Computed values

Compound  Symmetry  Theory  Remark  Density ρ [g/cm3]
Rb2HAsO4·2H2O  P2_1/c, no. 14  r2SCAN  -  3.14
Pu5Ga3  I4/mcm, no. 140  r2SCAN  -  12.4
ZnC4N6  Pnma  r2SCAN+rVV10  -  1.99
Mg4Zn2Al  R-3m, no. 166  r2SCAN  elastically unstable  3.11
SrZn2SnSi  I4mm  r2SCAN  -  5.57
Ag2AuVS4  I-42m, no. 121  r2SCAN  -  5.61
Ba2Cu  Pnma  r2SCAN+rVV10  -  4.27
barium rhodate (BaRhO3)  P6_3/mmc, no. 194  r2SCAN  elastically unstable  6.69
BaGe5  Imma, no. 74  r2SCAN  elastically unstable  5.81
CaAg2(CO3)2  R-3, no. 148  r2SCAN  elastically unstable  4.54
Hf3NbZn2  P4/mmm, no. 123  r2SCAN  elastically unstable  11.3
Sr2ScRuO6  Fm-3m, no. 225  r2SCAN  -  5.45
ZrGa6Al  Cmmm, no. 65  r2SCAN  -  6.33
Sb2Te2O7  C2/m, no. 12  r2SCAN+rVV10  -  5.79
BaIrV2O8  P-3, no. 147  r2SCAN  -  5.26
In3CrZr3S8  P21/m  r2SCAN  elastically unstable  4.30
C4H6FO6Tb  C2/m, no. 12  r2SCAN+rVV10  -  3.21
low-temperature 4H-strontium manganese trioxide  -  r2SCAN+U  -  5.42
Bi7Fe3Ti3O21  Cm  r2SCAN+U  -  7.84
La3AsO6  Cmc21  r2SCAN  -  5.75
BaRe2O8·H2O  P-1, no. 2  r2SCAN  -  5.18
BaLaAsO  Pmc21  r2SCAN+rVV10  elastically unstable  5.16
ordered In0.3Ga0.7  C2/m, no. 12  r2SCAN  -  6.53
LaRu2Ga5  Immm, no. 71  r2SCAN  -  7.83